Simulation summary

- monoclinic ZrO2 (P21/c), Ge on Zr's site, charge -2: r2SCAN meta-GGA Bader charge of O (one atom 1.9 Å from the defect's centre) -1.31 e, Bader charge of O (mean over 2 atoms 2.0 Å from the defect's centre) -1.31 e, Bader charge of O (mean over 3 atoms 2.6 Å from the defect's centre) -1.31 e, Bader charge of O (one atom 2.7 Å from the defect's centre) -1.32 e, Bader charge of Zr (one atom 3.1 Å from the defect's centre) 2.65 e, Bader charge of Zr (mean over 2 atoms 3.4 Å from the defect's centre) 2.66 e
- monoclinic HfO2 (P21/c), P on O's site, on the O site with 3 Hf neighbours at a mean 2.08 Å, net spin 0 μB at charge +3 and 1 μB at charge +2, in a metastable form at charge +3: r2SCAN meta-GGA (remark: it has rearranged away from the named sites; one charge is never the lowest (negative U); such values missed their lab check) relaxation energy (charge +3, from the geometry of charge +2) 1.84 eV, relaxation energy (charge +2, from the geometry of charge +3) 1.49 eV
- α-cristobalite SiO2(101) terminated by 4.9 non-geminal single silanol groups per nm², reaction O-MoCl4* + Si2H6 → O-MoHCl3* + SiH2(SiH3)Cl (ligand swap with a co-reactant; following O-H* + MoCl5 → O-MoCl4* + HCl; the grafted Mo is bonded to one O of the surface), 1.63 nm² simulation cell: rev-vdW-DF2//r2SCAN+rVV10 (remark: not checked against measurements) adsorption energy before reaction (negative if bound) -0.30 eV, reaction energy (from the separated reactants to the separated products) 0.20 eV, reaction energy (from the separated reactants to the adsorbed products, before desorption) -0.37 eV, desorption energy of the gaseous product 0.57 eV
- amorphous 3:2:1 indium-gallium-zinc oxide, metal with a share of the trapped electrons at an O vacancy holding one H (charge -1; with two electrons trapped on metals): HSE06 ΔSCF on r2SCAN geometries (remark: not checked against measurements; a learned potential made the glass; without the cell's charged background, about 0.2 eV higher per unit of positive charge; most sites may ionize in a larger cell; some sites include a lasting rearrangement of the glass; most sites are probably less stable than at charge +1) core-level In 3d binding-energy shift (relative to its element's mean in the defect-free film, mean over 9 sites where that is In) -0.60 eV, core-level In 3d binding-energy shift (relative to its element's mean in the defect-free film, lowest of 9 sites where that is In) -1.05 eV, core-level In 3d binding-energy shift (relative to its element's mean in the defect-free film, highest of 9 sites where that is In) -0.11 eV